Relaxed structures from a DFT study of these cases:
- an O vacancy with added 2 F near the interface of amorphous HfO2 on amorphous InGaZnO4
- an O vacancy near the interface of amorphous HfO2 on amorphous InGaZnO4

They can include metastable forms and reference structures, such as a clean host or a free molecule. Learned potentials proposed many of the starting structures, and made any amorphous part.

A periodic cell (F2Ga20Hf40In20O159Zn20), relaxed in r2SCAN:
261
Lattice="11 0 0 0 11 0 0 0 26.3517" pbc="T T T"
O 6.061 8.361 0.117
In 1.638 9.596 0.064
O 5.43 0.01 0.476
O 4.054 6.109 0.465
F 5.102 3.967 0.725
Ga 0.828 4.202 0.676
O 3.321 8.54 0.667
Zn 5.252 1.951 0.906
O 10.737 5.691 0.934
In 8.95 2.503 0.983
O 0.096 8.192 1.074
O 7.781 9.708 1.519
Zn 7.094 7.682 1.67
O 7.16 5.532 1.81
In 4.764 9.621 1.805
In 9.828 9.806 1.8
O 0.88 10.396 1.937
Zn 7.238 0.494 1.999
In 2.027 1.105 2.023
O 6.928 2.471 2.137
F 1.938 5.396 2.11
O 1.097 3.033 2.156
Ga 0.454 6.859 2.338
O 3.883 2.068 2.359
In 3.632 6.747 2.382
O 8.876 7.454 2.47
O 9.264 0.941 2.627
Zn 6.023 4.143 2.626
O 9.267 3.785 2.774
Ga 8.749 5.595 2.813
O 5.421 7.864 2.823
O 3.27 10.405 3.039
Zn 3.027 3.633 3.051
O 1.865 7.779 3.092
O 5.955 10.9 3.418
O 4.502 4.902 3.464
Ga 1.603 9.589 3.582
O 10.553 5.994 3.749
Zn 4.31 0.856 3.885
Zn 8.145 2.449 3.888
In 0.186 3.944 3.873
O 10.434 9.431 3.917
O 1.289 0.779 4.155
O 7.856 5.998 4.546
In 10.267 0.506 4.597
In 9.279 7.783 4.601
O 2.066 4.067 4.692
In 5.873 7.295 4.772
O 3.728 6.914 4.87
Ga 6.931 10.433 4.87
O 7.397 8.706 5.047
O 6.783 3.275 5.05
O 10.228 2.723 5.236
O 8.239 0.738 5.258
O 2.035 9.438 5.445
O 3.776 1.756 5.481
In 3.736 4.904 5.559
Ga 7.326 4.813 5.872
In 2.042 0.672 6.13
Zn 5.45 2.215 6.135
Ga 3.043 8.056 6.109
O 6.025 0.124 6.336
O 5.739 5.716 6.252
O 10.993 10.807 6.516
O 9.979 7.601 6.551
O 4.817 8.5 6.68
Zn 0.471 8.861 6.825
Ga 10.668 3.111 6.985
Ga 7.783 1.024 7.115
O 8.377 4.925 7.388
O 1.915 7.455 7.409
O 0.118 4.825 7.452
Ga 4.919 10.17 7.469
O 1.032 1.979 7.639
O 3.391 4.559 7.573
Ga 9.792 6.144 7.614
O 6.506 2.286 7.735
Zn 5.598 7.001 7.745
O 3.168 10.708 7.699
O 9.227 2.211 7.794
Zn 1.808 5.631 8.091
O 8.493 10.627 8.08
In 10.434 0.431 8.462
O 7.246 7.291 8.688
O 0.629 9.558 8.847
In 7.833 3.504 8.951
O 5.78 10.436 9.042
Zn 2.053 2.302 9.194
Ga 4.249 4.553 9.284
O 4.559 6.47 9.265
O 10.286 6.716 9.348
In 7.594 9.216 9.266
Ga 2.414 10.01 9.267
Zn 5.535 1.411 9.46
O 3.966 2.693 9.556
O 6.131 4.494 10.016
O 3.68 8.919 10.002
O 2.445 5.406 10.103
Ga 10.922 8.37 10.097
O 2.18 0.484 10.287
O 7.214 1.974 10.293
O 10.13 0.949 10.427
Ga 3.185 7.157 10.543
O 9.09 3.986 10.569
In 6.362 6.614 10.568
O 9.294 9.067 10.616
Ga 9.669 5.715 10.788
O 1.364 2.773 10.96
O 1.428 7.92 11.075
O 6.512 8.787 11.085
Ga 4.948 9.854 11.117
O 5.086 0.684 11.315
In 8.349 0.649 11.377
Zn 0.685 0.594 11.579
In 3.413 1.847 11.588
Ga 1.732 4.429 11.644
O 8.211 6.443 11.614
Zn 6.763 3.31 11.728
O 0.04 5.244 11.903
O 4.564 6.756 11.88
O 3.516 3.926 12.141
In 9.903 3.224 12.428
In 8.6 8.447 12.565
O 0.281 9.932 12.558
O 4.25 9.422 12.784
O 7.956 2.162 12.893
Ga 4.479 5.239 12.887
Ga 1.071 8.314 12.969
O 8.076 10.494 13.031
O 6.194 4.524 13.128
O 10.787 1.535 13.182
O 2.641 0.984 13.307
O 2.024 6.673 13.441
O 10.401 7.478 13.361
Zn 5.524 8.25 13.497
O 1.177 3.899 13.57
Zn 7.771 5.774 13.696
O 7.22 7.604 13.823
O 9.399 4.59 13.957
Zn 10.294 10.707 13.966
Hf 0.227 5.708 14.127
Zn 3.29 10.303 14.163
Hf 1.435 2.106 14.449
Hf 7.437 0.957 14.629
O 4.262 5.509 14.713
O 1.855 8.843 14.727
O 5.663 2.249 15.042
Hf 2.983 7.113 15.271
O 4.694 8.207 15.31
Hf 5.667 4.221 15.392
O 8.991 10.882 15.395
O 0.681 0.304 15.515
O 7.341 5.182 15.636
O 8.44 2.346 15.722
O 6.093 10.823 15.706
O 2.888 2.621 15.807
O 1.633 5.628 15.82
O 0.096 2.795 15.887
O 10.184 6.006 15.895
O 3.361 10.717 16.06
Hf 9.173 4.262 16.182
Hf 4.511 1.268 16.497
Hf 10.024 1.164 16.588
Hf 1.282 9.705 16.703
Hf 5.804 9.047 16.77
O 7.481 8.064 16.88
O 2.378 7.829 17.122
O 10.784 8.247 17.093
O 5.37 4.27 17.324
Hf 1.738 3.339 17.436
Hf 0.576 6.397 17.44
O 10.846 4.307 17.633
O 10.432 10.579 17.823
O 8.27 4.617 17.938
O 5.055 7.396 17.9
O 5.814 1.456 18.013
Hf 9.006 8.755 18.084
O 3.434 2.281 18.235
Hf 6.688 6.092 18.152
O 9.299 1.986 18.293
O 2.218 10.215 18.338
O 0.993 1.897 18.527
O 2.079 5.114 18.526
O 5.066 9.908 18.524
O 7.917 10.396 18.54
Hf 3.511 8.476 19.02
Hf 5.167 3.207 19.147
O 8.066 7.182 19.151
Hf 9.762 3.808 19.294
O 10.542 6.084 19.279
Hf 9.594 0.432 19.626
Hf 2.504 0.823 19.637
Hf 6.251 0.243 19.725
O 5.794 5.28 19.702
O 1.625 7.724 19.653
O 9.94 8.799 19.922
O 6.823 2.515 20.097
O 4.507 1.276 20.329
Hf 1.348 5.727 20.354
O 8.581 4.815 20.541
O 0.434 0.133 20.556
O 2.945 9.916 20.61
O 0.379 4.003 20.688
O 4.216 7.565 20.659
O 9.614 2.213 20.761
O 4.105 3.834 20.789
O 8.05 0.122 20.908
Hf 9.215 6.734 20.862
Hf 0.734 9.088 21
O 2.188 1.973 21.31
O 5.906 9.88 21.402
Hf 4.606 5.717 21.6
Hf 7.481 3.528 21.711
O 0.126 6.923 21.721
O 7.793 7.754 21.836
Hf 0.309 2.233 21.868
O 2.515 5.861 21.962
Hf 4.035 2.336 22.29
O 6.423 5.153 22.313
Hf 4.089 9.237 22.292
O 10.082 9.378 22.434
Hf 7.73 9.719 22.357
O 2.032 8.626 22.56
O 6.113 2.316 22.712
O 4.06 0.235 22.808
O 8.863 5.576 22.917
O 5.039 7.393 23.115
O 8.601 2.862 23.263
O 4.117 4.213 23.302
O 0.416 0.799 23.373
Hf 1.461 6.893 23.431
O 0.274 3.341 23.567
Hf 7.152 6.666 23.57
O 8.524 0.036 23.872
O 2.925 1.962 24.066
O 7.259 8.644 24.098
Hf 10.337 10.251 24.208
Hf 9.608 4.349 24.329
O 6.177 0.023 24.377
Hf 7.175 1.839 24.462
O 3.847 9.366 24.535
O 0.042 5.897 24.57
O 2.95 6.306 24.62
Hf 4.204 0.422 24.836
O 0.608 8.454 24.799
Hf 1.155 1.895 24.993
O 5.782 5.813 24.99
O 5.277 2.312 25.283
Hf 3.982 4.508 25.258
O 8.475 6.285 25.34
Hf 4.455 7.556 25.391
O 8.031 3.574 25.631
O 9.266 9.146 25.748
Hf 7.293 9.922 25.74
O 0.2 0.216 25.82
Hf 10.194 7.242 25.842
O 2.214 3.698 25.947
O 10.607 3.076 26.088
O 2.633 0.639 26.287
O 7.942 0.94 26.272
Zn 7.051 5.148 26.293

A periodic cell (F2Ga20Hf40In20O159Zn20), relaxed in r2SCAN:
261
Lattice="11 0 0 0 11 0 0 0 26.3517" pbc="T T T"
O 7.899 1.058 0.049
O 6.074 8.354 0.077
In 1.755 9.302 0.178
O 5.232 0.019 0.465
O 4.314 5.689 0.479
Ga 0.8 4.211 0.665
O 3.432 8.222 0.686
In 9.597 2.037 0.924
Zn 5.296 1.968 1.016
O 10.508 5.585 0.964
O 0.188 7.999 1.055
Zn 7.063 7.462 1.542
O 7.677 9.735 1.491
O 7.189 5.351 1.716
In 4.874 9.473 1.786
In 9.733 9.554 1.84
In 1.913 0.983 1.943
O 0.72 2.771 1.925
O 0.818 10.231 1.874
F 1.836 5.261 1.991
Zn 7.302 0.552 2.072
O 3.737 1.948 2.235
Ga 8.979 5.438 2.31
In 3.716 6.523 2.326
O 8.862 7.391 2.297
O 6.644 2.36 2.427
Ga 0.503 6.737 2.369
O 9.324 0.715 2.62
O 9.25 3.58 2.627
O 5.484 7.684 2.739
O 3.22 10.258 2.895
Zn 6.194 4.174 2.983
O 1.94 7.616 3.044
O 5.927 10.72 3.379
Zn 3.293 3.208 3.53
O 4.459 4.806 3.526
Ga 1.612 9.406 3.538
O 10.48 5.838 3.639
Zn 4.291 0.65 3.762
In 0.171 3.759 3.773
Zn 8.172 2.483 3.922
O 10.444 9.242 3.898
O 1.236 0.804 4.083
O 7.738 6.03 4.539
In 10.241 0.368 4.581
In 9.238 7.579 4.558
O 2.002 3.94 4.663
O 3.83 7.07 4.809
In 5.904 7.328 4.779
Ga 6.926 10.414 4.865
O 6.758 3.373 4.997
O 7.456 8.713 5.027
O 8.211 0.76 5.205
O 3.774 1.761 5.244
O 10.156 2.72 5.223
O 1.98 9.402 5.391
In 3.498 5.125 5.579
Ga 7.243 4.892 5.909
Zn 5.421 2.248 6.022
F 1.716 6.379 5.96
In 2.001 0.68 6.053
Ga 2.97 8.038 6.157
O 5.981 0.165 6.271
O 5.637 5.727 6.297
O 9.993 7.559 6.527
O 10.963 10.806 6.486
O 4.8 8.536 6.684
Zn 0.406 8.879 6.859
Ga 10.638 3.167 6.962
Ga 7.742 1.063 7.081
O 8.318 4.956 7.403
Ga 4.878 10.21 7.424
O 0.996 1.993 7.565
O 3.268 4.659 7.588
O 0.047 4.838 7.602
O 3.133 10.785 7.625
O 6.458 2.332 7.652
Ga 9.729 6.165 7.661
Zn 5.55 7.042 7.747
O 9.188 2.247 7.764
O 2.098 7.954 7.843
Zn 1.74 5.848 8.066
O 8.447 10.665 8.05
In 10.381 0.499 8.449
O 7.223 7.318 8.679
In 7.778 3.522 8.93
O 0.442 9.654 8.872
O 5.742 10.477 8.993
Zn 2.055 2.21 9.122
Ga 2.341 9.844 9.096
In 7.528 9.253 9.243
Ga 4.166 4.579 9.264
O 4.542 6.483 9.282
Zn 5.49 1.426 9.421
O 10.213 6.787 9.386
O 3.938 2.699 9.493
O 6.087 4.495 10.026
O 3.656 8.941 10.03
O 2.418 5.439 10.126
Ga 10.837 8.449 10.139
O 2.155 0.392 10.172
O 7.178 1.965 10.243
O 10.075 1.036 10.436
Ga 3.159 7.185 10.534
O 9.009 4.017 10.573
In 6.336 6.624 10.553
O 9.2 9.155 10.649
Ga 9.641 5.729 10.801
O 1.39 2.727 10.922
O 1.371 7.947 11.059
O 6.457 8.806 11.074
Ga 4.885 9.871 11.123
In 8.287 0.622 11.338
O 5.071 0.695 11.305
Zn 0.673 0.589 11.491
In 3.368 1.812 11.527
Ga 1.725 4.399 11.61
O 8.178 6.464 11.63
Zn 6.728 3.321 11.689
O 0.013 5.188 11.891
O 4.551 6.764 11.903
O 3.521 3.901 12.102
In 9.841 3.196 12.388
O 0.262 9.95 12.524
In 8.54 8.463 12.576
O 4.222 9.429 12.802
O 7.916 2.157 12.86
Ga 4.465 5.216 12.866
Ga 1.046 8.327 12.947
O 8.001 10.509 13.025
O 6.186 4.514 13.143
O 10.797 1.563 13.176
O 2.64 0.998 13.3
O 10.377 7.474 13.327
O 2.001 6.694 13.428
Zn 5.483 8.212 13.459
O 1.221 3.922 13.57
Zn 7.76 5.775 13.688
O 7.188 7.604 13.854
Zn 10.304 10.737 13.934
O 9.391 4.577 13.951
Hf 0.22 5.705 14.094
Zn 3.264 10.322 14.159
Hf 1.44 2.127 14.428
Hf 7.418 0.95 14.597
O 4.243 5.496 14.7
O 1.831 8.849 14.728
O 5.654 2.241 15.051
Hf 2.975 7.117 15.246
O 4.697 8.191 15.314
Hf 5.662 4.22 15.375
O 8.983 10.87 15.353
O 0.682 0.301 15.501
O 8.441 2.342 15.688
O 7.34 5.182 15.657
O 6.096 10.817 15.72
O 2.889 2.599 15.831
O 1.64 5.637 15.809
O 0.107 2.781 15.906
O 10.193 5.997 15.884
O 3.356 10.711 16.064
Hf 9.18 4.252 16.165
Hf 10.01 1.145 16.543
Hf 4.525 1.248 16.506
Hf 1.297 9.716 16.7
Hf 5.828 9.022 16.75
O 7.503 8.024 16.908
O 2.39 7.832 17.122
O 10.793 8.238 17.114
O 5.382 4.262 17.321
Hf 0.59 6.389 17.418
Hf 1.758 3.326 17.454
O 10.877 4.317 17.63
O 10.471 10.583 17.799
O 8.302 4.597 17.944
O 5.079 7.384 17.903
O 5.846 1.453 18.028
Hf 6.729 6.082 18.125
Hf 9.028 8.728 18.114
O 9.321 1.965 18.265
O 3.464 2.259 18.255
O 2.242 10.233 18.345
O 2.104 5.116 18.537
O 5.095 9.899 18.511
O 7.95 10.377 18.539
O 1.021 1.948 18.631
Hf 3.539 8.475 18.995
Hf 5.204 3.197 19.135
O 8.103 7.159 19.178
Hf 9.812 3.767 19.276
O 10.58 6.101 19.301
Hf 9.656 0.407 19.606
Hf 6.297 0.226 19.725
Hf 2.55 0.817 19.662
O 5.833 5.267 19.69
O 1.661 7.744 19.678
O 9.968 8.88 19.959
O 6.833 2.489 20.148
O 4.551 1.248 20.366
Hf 1.372 5.736 20.35
O 8.634 4.767 20.538
O 0.496 0.139 20.591
O 2.988 9.901 20.608
O 9.691 2.178 20.711
O 0.416 4.005 20.711
O 4.258 7.573 20.651
O 4.16 3.803 20.787
O 8.098 0.145 20.898
Hf 9.244 6.688 20.888
Hf 0.788 9.093 21.015
O 2.258 1.963 21.374
O 5.969 9.897 21.429
Hf 4.66 5.697 21.577
Hf 7.511 3.531 21.709
O 0.149 6.989 21.738
Hf 0.362 2.211 21.844
O 7.871 7.794 21.849
O 2.541 5.896 21.968
Hf 4.168 9.194 22.245
Hf 4.111 2.307 22.31
O 6.491 5.186 22.289
Hf 7.879 9.746 22.359
O 10.057 9.509 22.542
O 2.074 8.648 22.584
O 4.026 0.194 22.843
O 6.155 2.403 22.872
O 8.924 5.636 22.867
O 5.07 7.361 23.098
O 8.748 2.833 23.164
O 4.135 4.252 23.217
O 0.6 0.778 23.431
Hf 1.519 6.921 23.427
O 0.413 3.359 23.504
Hf 7.21 6.705 23.574
O 8.511 0.107 23.981
O 7.236 8.756 24.089
O 3.241 2.086 24.296
Hf 9.675 4.376 24.269
Hf 10.387 10.371 24.333
Hf 7.348 1.953 24.519
O 3.93 9.241 24.533
O 6.121 0.295 24.562
O 0.073 5.976 24.583
O 2.928 6.303 24.698
O 0.611 8.592 24.842
Hf 4.133 0.218 24.867
O 5.848 5.804 24.913
Hf 1.193 2.006 24.974
Hf 3.98 4.316 25.183
O 8.457 6.377 25.293
Hf 4.54 7.382 25.346
O 8.151 3.644 25.448
O 5.522 3.042 25.775
Hf 10.144 7.264 25.817
O 9.295 9.227 25.841
Hf 7.264 9.997 25.767
O 10.829 0.717 25.919
O 10.647 3.264 25.884
O 2.204 3.675 25.983
O 2.406 0.363 26.129
Zn 6.803 4.769 26.265

A periodic cell (F2Ga20Hf40In20O159Zn20, charge +2), relaxed in r2SCAN:
261
Lattice="11 0 0 0 11 0 0 0 26.3517" pbc="T T T"
In 1.474 9.636 0.064
O 5.99 8.362 0.156
O 5.367 0.044 0.469
O 3.334 8.581 0.529
Ga 0.827 4.216 0.673
F 4.623 4.42 0.755
O 3.511 7.138 0.759
Zn 5.217 2.026 0.92
O 10.757 5.714 0.914
In 8.966 2.51 0.974
O 0.034 8.216 1.071
O 7.73 9.716 1.492
Zn 7.05 7.659 1.687
O 7.131 5.554 1.785
In 4.86 9.601 1.83
In 9.757 9.788 1.88
O 0.822 10.424 1.931
Zn 7.208 0.541 1.95
In 2.003 1.107 1.991
O 6.853 2.542 2.042
F 2.009 5.413 2.066
O 1.074 3.042 2.153
O 3.846 2.081 2.321
Ga 0.447 6.87 2.311
O 8.835 7.48 2.495
O 9.193 0.978 2.648
Zn 5.971 4.185 2.575
O 9.235 3.803 2.766
Ga 8.714 5.613 2.832
In 3.573 6.717 2.865
O 5.401 7.856 2.934
Zn 3.004 3.634 3.046
O 3.269 10.387 2.951
O 1.802 7.838 3.106
O 5.96 10.931 3.4
O 4.502 4.875 3.541
Ga 1.582 9.657 3.621
O 10.543 6.008 3.719
Zn 4.278 0.847 3.856
Zn 8.125 2.448 3.867
In 0.164 3.965 3.878
O 10.411 9.462 3.941
O 1.307 0.712 4.148
In 10.265 0.532 4.644
O 7.852 6.003 4.568
In 9.293 7.784 4.63
O 2.058 4.147 4.658
In 5.921 7.324 4.897
Ga 6.937 10.462 4.865
O 6.775 3.268 5.016
O 3.71 6.863 5.003
O 7.43 8.744 5.06
O 10.269 2.714 5.243
O 8.237 0.757 5.271
O 3.763 1.794 5.44
O 2.079 9.437 5.459
In 3.745 4.803 5.651
Ga 7.33 4.78 5.878
Zn 5.461 2.176 6.12
In 2.062 0.662 6.157
Ga 3.047 8.071 6.208
O 5.995 0.125 6.313
O 5.745 5.681 6.284
O 0.018 10.806 6.529
O 9.995 7.593 6.565
O 4.855 8.471 6.702
Zn 0.468 8.862 6.874
Ga 10.69 3.113 7.005
Ga 7.804 1.028 7.136
O 8.39 4.908 7.382
O 0.129 4.832 7.455
O 1.913 7.474 7.487
Ga 4.946 10.156 7.484
O 1.06 1.979 7.64
O 3.363 4.537 7.638
Ga 9.792 6.139 7.635
O 6.521 2.289 7.714
O 3.189 10.675 7.701
O 9.25 2.208 7.799
Zn 5.618 6.956 7.794
O 8.513 10.614 8.07
Zn 1.794 5.639 8.162
In 10.446 0.432 8.484
O 7.277 7.267 8.699
O 0.635 9.567 8.864
In 7.841 3.503 8.956
O 5.818 10.435 9.039
Zn 2.066 2.294 9.211
Ga 4.249 4.535 9.345
O 4.569 6.449 9.297
In 7.617 9.201 9.269
Ga 2.428 9.995 9.285
O 10.307 6.713 9.36
Zn 5.548 1.4 9.47
O 3.985 2.67 9.569
O 6.143 4.482 10.045
O 3.709 8.908 9.998
O 2.453 5.403 10.137
Ga 10.935 8.372 10.116
O 2.197 0.474 10.292
O 7.23 1.964 10.278
O 10.14 0.957 10.441
O 9.098 3.988 10.565
In 6.383 6.605 10.593
Ga 3.2 7.158 10.571
O 9.305 9.068 10.621
Ga 9.684 5.713 10.8
O 1.381 2.758 10.974
O 1.448 7.927 11.083
O 6.528 8.775 11.086
Ga 4.965 9.841 11.128
O 5.115 0.667 11.326
In 8.35 0.639 11.371
Zn 0.699 0.592 11.587
In 3.436 1.826 11.599
O 8.229 6.44 11.632
Zn 6.773 3.308 11.728
Ga 1.745 4.41 11.669
O 0.046 5.222 11.916
O 4.584 6.753 11.902
O 3.549 3.911 12.127
In 9.897 3.213 12.421
In 8.611 8.443 12.572
O 0.288 9.925 12.559
O 4.25 9.4 12.781
O 7.954 2.155 12.886
Ga 4.494 5.225 12.892
Ga 1.08 8.309 12.975
O 8.091 10.491 13.031
O 6.218 4.525 13.145
O 10.783 1.533 13.19
O 2.642 0.966 13.307
O 2.036 6.66 13.443
O 10.413 7.466 13.361
Zn 5.53 8.227 13.487
O 1.207 3.894 13.577
Zn 7.794 5.783 13.713
O 7.232 7.608 13.839
O 9.406 4.576 13.967
Zn 10.278 10.699 13.951
Hf 0.236 5.697 14.123
Zn 3.293 10.285 14.152
Hf 1.434 2.092 14.44
Hf 7.437 0.947 14.617
O 4.271 5.484 14.718
O 1.86 8.824 14.732
O 5.666 2.232 15.026
Hf 2.997 7.087 15.266
O 4.702 8.189 15.304
Hf 5.696 4.206 15.364
O 8.983 10.865 15.395
O 0.676 0.289 15.512
O 8.44 2.339 15.714
O 7.353 5.196 15.669
O 6.092 10.806 15.697
O 2.891 2.598 15.799
O 1.647 5.606 15.827
O 0.102 2.781 15.892
O 10.198 5.998 15.896
O 3.358 10.697 16.052
Hf 9.191 4.248 16.174
Hf 4.511 1.246 16.471
Hf 10.02 1.147 16.572
Hf 5.817 9.029 16.749
Hf 1.287 9.691 16.679
O 7.486 8.018 16.892
O 2.386 7.811 17.122
O 10.793 8.235 17.094
O 5.382 4.268 17.299
Hf 1.753 3.334 17.42
Hf 0.591 6.383 17.431
O 10.863 4.301 17.629
O 10.431 10.569 17.826
O 8.293 4.6 17.947
O 5.059 7.384 17.885
O 5.832 1.443 17.991
Hf 6.727 6.092 18.09
Hf 9.02 8.734 18.079
O 3.449 2.255 18.212
O 9.31 1.976 18.288
O 2.222 10.2 18.326
O 1.004 1.908 18.546
O 2.094 5.102 18.528
O 5.067 9.895 18.509
O 7.919 10.372 18.53
Hf 3.514 8.457 18.972
Hf 5.195 3.202 19.082
O 8.088 7.162 19.153
Hf 9.78 3.796 19.281
O 10.565 6.06 19.293
Hf 9.595 0.421 19.609
Hf 2.497 0.814 19.596
Hf 6.261 0.226 19.68
O 5.827 5.276 19.669
O 1.639 7.707 19.66
O 9.957 8.768 19.926
O 6.816 2.486 20.099
O 4.511 1.243 20.311
Hf 1.368 5.703 20.35
O 8.605 4.797 20.549
O 0.423 0.13 20.562
O 4.237 7.579 20.633
O 2.918 9.905 20.605
O 4.087 3.822 20.68
O 0.395 3.979 20.703
O 9.595 2.205 20.762
Hf 9.245 6.721 20.846
O 8.048 0.097 20.896
Hf 0.755 9.066 20.996
O 2.197 1.952 21.299
O 5.907 9.88 21.409
Hf 4.654 5.689 21.491
Hf 7.517 3.486 21.681
O 0.151 6.916 21.741
Hf 0.314 2.2 21.831
O 7.816 7.734 21.862
O 2.551 5.861 21.958
Hf 4.058 2.303 22.174
Hf 4.094 9.234 22.213
O 6.453 5.134 22.289
Hf 7.742 9.71 22.341
O 10.052 9.384 22.435
O 2.05 8.598 22.577
O 6.12 2.321 22.749
O 3.985 0.258 22.799
O 8.886 5.565 22.917
O 4.155 4.213 23.112
O 5.022 7.322 23.075
O 8.634 2.839 23.26
O 0.506 0.771 23.366
Hf 1.518 6.854 23.427
Hf 7.175 6.633 23.528
O 0.293 3.31 23.552
O 8.496 0.032 23.864
O 3.072 2.143 24.144
O 7.109 8.641 24.094
Hf 10.325 10.271 24.188
Hf 9.642 4.34 24.308
O 6.161 0.109 24.412
O 3.97 9.36 24.433
Hf 7.219 1.875 24.469
O 0.056 5.904 24.557
O 2.993 6.235 24.716
Hf 4.208 0.409 24.803
O 0.609 8.476 24.801
Hf 1.137 1.916 24.974
Hf 3.953 4.17 25.029
O 5.707 5.773 25.048
Hf 4.526 7.539 25.169
O 8.452 6.306 25.315
O 5.325 2.501 25.387
O 8.059 3.595 25.617
O 9.227 9.131 25.68
Hf 7.268 9.92 25.724
O 0.099 0.304 25.82
Hf 10.178 7.247 25.81
O 2.157 3.666 25.912
O 10.607 3.089 26.072
O 2.588 0.537 26.207
O 7.931 0.95 26.277
Zn 7.056 5.144 26.267
